Na3As-type trisodium antimonide was studied in r2SCAN with spin–orbit coupling (remark: The undoped crystal's own electrons and holes change the coefficient by 10 μV/K or more up to 10¹⁸ per cm³ at 900 K, and the second set's often at heavier doping and lower temperature too. Those values hang on the gap, and on giving electrons and holes the same relaxation time. r2SCAN usually makes a gap too narrow. HSE06 gives these bands a gap of 0.85 eV), where its intrinsic electron or hole concentration at 600 K equals 4.8e+15 per cm³ and its intrinsic electron or hole concentration at 900 K equals 1.7e+17 per cm³.

GaInSe2Te2Zn (P1, #1) was studied in DFT (r2SCAN) (remark: signs depend on the cell's orientation), where its SHG coefficient d14 equals 60.8 pm/V, its SHG coefficient d12 equals -10.5 pm/V, its SHG coefficient d23 equals 7.87 pm/V, its SHG coefficient d16 equals -6.67 pm/V, its SHG coefficient d22 equals 5.96 pm/V and its SHG coefficient d11 equals 5.08 pm/V.

Within DFT (r2SCAN), the yttrium bismuth oxide Y3BiO3 (C2/m, #12) (300 K) is found to have an upper cut-off frequency enclosing 50% of the integrated spectral thermal conductivity κ(ω) of 45 cm⁻¹ and an upper cut-off frequency enclosing 90% of the integrated spectral thermal conductivity κ(ω) of 196 cm⁻¹.

CaTi2SnO6 (Amm2) was studied in DFT (r2SCAN), where its spontaneous electric polarisation (Ps) equals 139 μC cm⁻², its switching energy barrier ΔE (upper limit) equals 87.3 meV per atom, its upper bound on the polar well depth equals 87.3 meV per atom, its upper limit on the intrinsic ferroelectric switching field Esw equals 14.1 MV/cm and its nonpolar reference energy per atom above the polar state equals 87.3 meV per atom.